{"compound": "AuSb", "space_group": "Fm-3m", "system": "neutral Sb vacancy, 32-atom cell", "method": "HSE06", "density of states within about 0.4 eV of the Fermi level [states/eV per atom]": 0.430}
{"compound": "WTa₁₁", "space_group": "No. 65", "method": "PET-OMat-S (machine-learned potential)", "bulk modulus [GPa]": 191}